Compound; Space group; Theory; Enthalpy of formation [eV per atom]
triclinic Br4I2LiNb; P1, no. 1; HSEsol; -0.99
K2InBi; C2/c; r2SCAN meta-GGA; -0.38
monoclinic Gd(OH)3·H2O; P2_1, no. 4; r2SCAN+rVV10; -1.78
tetragonal As2CsFe2; I4/mmm, no. 139; DFT-LDA; -0.33
tetragonal CoNa2O2Rb; I4/mmm, no. 139; r2SCAN meta-GGA; -1.24
BaZrTe3; Pnma; r2SCAN+rVV10; -1.48
orthorhombic Br9Rb2Tl7; Amm2, no. 38; r2SCAN meta-GGA; -1.15
tetragonal MnNbO6Ta; P4_2nm, no. 102; r2SCAN+U; -2.91
hexagonal Ca2Ir3Li; P6_3/mmc, no. 194; r2SCAN meta-GGA; -0.45
tetragonal Cd2In2Sr; I4/mmm, no. 139; r2SCAN meta-GGA; -0.38
rhombohedral B2NbO6Rb; R-3m, no. 166; r2SCAN meta-GGA; -2.68
tetragonal AsFeLaO; P4/nmm, no. 129; r2SCAN meta-GGA; -2.01
MnTcO3; R-3; r2SCANh; -1.88
tetragonal Ba3BrO5Tl2; P4/mmm, no. 123; r2SCAN+rVV10; -1.97
Cu3Ge4ReO12; R-3; r2SCAN meta-GGA; -1.28
monoclinic SeTeW; Cm, no. 8; r2SCAN+rVV10; -0.32